Simulation summary

Q: What does HSE06 on r2SCAN+rVV10 geometries give for an anatase-phase TiO2/ZrO2 superlattice with (100) interfaces (2 and 1 cation planes in turn, stress-free, space group C2/m) (remark: not checked against measurements)?
A: The calculated E_g is 3.9 eV.

Q: What does HSE06 on r2SCAN+rVV10 geometries give for Ba-doped polar orthorhombic ZrO2 (Pca2₁) with Ba on 3.12% of cation sites and charge-compensating vacancies on 1.56% of O sites ((001) film at -1% biaxial strain, one quasi-random Zr31BaO63 cell, lowest unconstrained path found for polarization reversal in 32 formula units)?
A: The calculated E_g (at the transition state) is 5.3 eV.

Q: What does HSE06 on r2SCAN+rVV10 geometries give for polar orthorhombic HfO2 (space group 29) with a cation-site Ti fraction of 12.5% ((111) film at 0% biaxial strain, one quasi-random Hf28Ti4O64 cell) (remark: not checked against measurements)?
A: The calculated E_g (counting any defect levels) is 4.6 eV.

Q: What does HSE06 on r2SCAN+rVV10 geometries give for AlN (wurtzite), Zn content 12.5% and Zr content 12.5% of cation sites (stress-free, one quasi-random Al36Zn6Zr6N48 cell, uniform polarization reversal through the layered hexagonal structure)?
A: The calculated E_g (at the transition state) is 2.1 eV.

Task: estimate the HSE06 on r2SCAN+rVV10 geometries result for charge-compensated Nb-doped polar orthorhombic ZrO2 (Pca2_1) with Nb on 12.5% and vacancies on 3.12% of the cation sites (stress-free, one quasi-random Zr27Nb4O64 cell, uniform polarization reversal through the tetragonal structure) (remark: the tetragonal structure is distorted).
Answer: calculated E_g (at the transition state) 4.5 eV

Task: estimate the PBEsol result for wurtzite-structure Al0.67Sc0.33N with 16.7% of its cation sites occupied by Lu (stress-free, one quasi-random Al24Sc16Lu8N48 cell) (remark: the same calculation in HSE06 missed its lab check).
Answer: calculated E_g (counting any defect levels) 2.6 eV

Q: What does HSE06 on r2SCAN+rVV10 geometries give for polar orthorhombic (Pca21) ZrO2 with La on 3.12% of the cation sites and F on 1.56% of the anion sites (stress-free, one quasi-random Zr31LaO63F cell, lowest unconstrained path found for polarization reversal in 32 formula units)?
A: The calculated E_g (at the transition state) is 5.8 eV.

Task: estimate the HSE06 on r2SCAN+rVV10 geometries result for AlN (wurtzite), Zn content 8.33% and Zr content 8.33% of cation sites ((0001) film at +1% biaxial strain, one quasi-random Al40Zn4Zr4N48 cell) (remark: this method missed its lab check).
Answer: calculated E_g (counting any defect levels) 3.5 eV

Q: What does HSE06 on r2SCAN+rVV10 geometries give for the α-PbO2-type polymorph of TiO2 with 4 substitutional Sn (Ti site) per 8 TiO2 units (one quasi-random cell, stress-free, space group P1) (remark: not checked against measurements; the α-PbO2-type cell's phonons weren't tested)?
A: The calculated E_g is 4.3 eV.

Task: estimate the r2SCAN result for Al-doped polar orthorhombic Hf0.5Zr0.5O2 (Pca2₁) with Al on 6.25% of cation sites and charge-compensating vacancies on 1.56% of O sites ((111) film at 0% biaxial strain, one quasi-random Hf15Zr15Al2O63 cell) (remark: not checked against measurements).
Answer: calculated E_g (counting any defect levels) 4.1 eV

Q: What does HSE06 on r2SCAN+rVV10 geometries give for Sr-doped monoclinic ZrO2 (P21/c) with Sr on 3.12% of cation sites and charge-compensating vacancies on 1.56% of O sites (clamped to the polar phase's (001) plane at +2% biaxial strain, in its own lowest orientation, one quasi-random Zr31SrO63 cell) (remark: not checked against measurements)?
A: The calculated E_g (counting any defect levels) is 5.2 eV.

Q: What does HSE06 on r2SCAN+rVV10 geometries give for a bilayer of GaSe-type In2SSe (S-In-In-Se from the bottom) on InSe in AbbA BccB stacking (sites lettered from the bottom, anions in capitals, strained to a common lattice) (remark: not checked against measurements)?
A: The calculated E_g is 1.9 eV.

Q: What does PBEsol with spin-orbit coupling give for 1L-NbOBr2 in the NbOI2-type phase (at -2% strain along the metal-oxygen chain axis with the other axis held, relaxed from a polar start) (remark: not checked against measurements; it has no polar well)?
A: The calculated E_g is 0.7 eV.

Q: What does HSE06 on r2SCAN+rVV10 geometries give for zinc blende Al0.67Sc0.33N with P on 8.33% of the anion sites (stress-free, one quasi-random Al32Sc16P4N44 cell) (remark: this method missed its lab check)?
A: The calculated E_g (counting any defect levels) is 2.5 eV.

Q: What does HSE06 on r2SCAN+rVV10 geometries give for Al-doped polar orthorhombic HfO2 (Pca2₁) with Al on 6.25% of cation sites and charge-compensating vacancies on 1.56% of O sites ((001) film at +1% biaxial strain, one quasi-random Hf30Al2O63 cell) (remark: not checked against measurements)?
A: The calculated E_g (counting any defect levels) is 5.3 eV.

Q: What does PBEsol give for ZrO2:Ga,Nb (6.25 and 6.25 cat%, respectively) in the monoclinic P21/c phase (stress-free, one quasi-random Zr28Ga2Nb2O64 cell) (remark: not checked against measurements)?
A: The calculated E_g (counting any defect levels) is 3.1 eV.

Task: estimate the HSE06 on r2SCAN+rVV10 geometries result for boron-doped GaN, hexagonal BN-like polymorph with planarity enforced, 16.7% cation-site doping (clamped to the wurtzite phase's (0001) plane at -3% biaxial strain, one quasi-random Ga40B8N48 cell) (remark: this method missed its lab check).
Answer: calculated E_g (counting any defect levels) 3.2 eV

Task: estimate the HSE06 result for tetragonal (P42/nmc) ZrO2 co-doped with La on 3.12% and Al on 3.12% of the cation sites, with compensating vacancies on 1.56% of the O sites (stress-free, one quasi-random Zr30LaAlO63 cell) (remark: not checked against measurements; the tetragonal cell is distorted, and is tetragonal only on average).
Answer: calculated E_g (counting any defect levels) 5.6 eV

Q: What does r2SCAN give for ZrO2 + 6.25 at.% Sm (cation basis), orthorhombic Pbca, antipolar, with 1.56% of O sites empty to balance the dopant charge (stress-free, one quasi-random Zr30Sm2O63 cell) (remark: not checked against measurements; 4f levels left out)?
A: The calculated E_g (counting any defect levels) is 3.9 eV.

Q: What does HSE06 on r2SCAN+rVV10 geometries give for polar orthorhombic (Pca21) HfO2 with Al on 12.5% of the cation sites and compensating vacancies on 3.12% of the O sites ((111) film at -2% biaxial strain, one quasi-random Hf28Al4O62 cell) (remark: not checked against measurements; a more distorted form of the stress-free polar phase is lower)?
A: The calculated E_g (counting any defect levels) is 5.4 eV.

Q: What does HSE06 on r2SCAN+rVV10 geometries give for polar orthorhombic (Pca21) Hf0.5Zr0.5O2 with Te on 3.12% of the cation sites (stress-free, one quasi-random Zr16Hf15TeO64 cell, uniform polarization reversal with oxygen crossing the cation planes, through Pbcm)?
A: The calculated E_g (at the transition state) is 4.6 eV.

Task: estimate the HSE06 on r2SCAN+rVV10 geometries result for wurtzite-structure GaN with 16.7% of its cation sites occupied by La ((0001) film at +3% biaxial strain, one quasi-random Ga40La8N48 cell, uniform polarization reversal through the layered hexagonal structure).
Answer: calculated E_g (at the transition state) 2.3 eV

Q: What does r2SCAN give for antipolar orthorhombic (Pbca) ZrO2 with Ca on 3.12% of the cation sites and compensating vacancies on 1.56% of the O sites (clamped to the polar phase's (001) plane at +1% biaxial strain, in its own lowest orientation, one quasi-random Zr31CaO63 cell) (remark: not checked against measurements)?
A: The calculated E_g (counting any defect levels) is 4.2 eV.

Q: What does HSE06 on r2SCAN+rVV10 geometries give for wurtzite AlN with Mg on 8.33% of the cation sites and Ti on 8.33% of the cation sites ((0001) film at -3% biaxial strain, one quasi-random Al40Mg4Ti4N48 cell, uniform polarization reversal through the layered hexagonal structure)?
A: The calculated E_g (at the transition state) is 2.4 eV.

Q: What does r2SCAN+rVV10 give for Sc-doped monoclinic ZrO2 (P21/c) with Sc on 18.8% of cation sites and charge-compensating vacancies on 4.69% of O sites (stress-free, one quasi-random Zr26Sc6O61 cell) (remark: not checked against measurements)?
A: The calculated E_g (counting any defect levels) is 4.1 eV.

Q: What does LDA give for antipolar orthorhombic (Pbca) HfO2 with La on 3.12% of the cation sites and F on 1.56% of the anion sites (stress-free, one quasi-random Hf31LaO63F cell) (remark: not checked against measurements)?
A: The calculated E_g (counting any defect levels) is 4.1 eV.

Task: estimate the r2SCAN+rVV10 result for Sr-doped monoclinic Hf0.5Zr0.5O2 (P21/c) with Sr on 6.25% of cation sites and charge-compensating vacancies on 3.12% of O sites (stress-free, one quasi-random Hf15Zr15Sr2O62 cell) (remark: not checked against measurements).
Answer: calculated E_g (counting any defect levels) 4.2 eV

Q: What does HSE06 on r2SCAN+rVV10 geometries give for layered hexagonal (held flat) GaN with Si on 6.25% of the cation sites and compensating vacancies on 2.08% of the cation sites (stress-free, one quasi-random Ga44Si3N48 cell) (remark: this method missed its lab check)?
A: The calculated E_g (counting any defect levels) is 2.6 eV.

Q: What does PBEsol give for GaN (wurtzite), Mg content 16.7% and Ti content 16.7% of cation sites ((0001) film at -2% biaxial strain, one quasi-random Ga32Mg8Ti8N48 cell) (remark: the same calculation in HSE06 missed its lab check)?
A: The calculated E_g (counting any defect levels) is 1.5 eV.

Task: estimate the r2SCAN+rVV10 result for AlN with dual cation substitution by Zn (12.5%) and Hf (12.5%) in the layered-hexagonal (h-BN-type) phase, layers held planar (stress-free, one quasi-random Al36Zn6Hf6N48 cell) (remark: the same calculation in HSE06 missed its lab check).
Answer: calculated E_g (counting any defect levels) 1.6 eV

Task: estimate the HSE06 on r2SCAN+rVV10 geometries result for ZrO2 (polar orthorhombic, Pca2_1) co-doped with Gd on 6.25% and Ti on 3.12% of cation sites, with charge-compensating vacancies on 1.56% of the O sublattice (stress-free, one quasi-random Zr29Gd2TiO63 cell, uniform polarization reversal with the polar and spacer layers swapping roles) (remark: 4f levels left out).
Answer: calculated E_g (at the transition state) 4.4 eV

Q: What does r2SCAN give for HfO2 (polar orthorhombic, No. 29) doped with Gd and Nb on 6.25% and 6.25% of the cation sites respectively (stress-free, one quasi-random Hf28Gd2Nb2O64 cell) (remark: not checked against measurements; 4f levels left out)?
A: The calculated E_g (counting any defect levels) is 3.5 eV.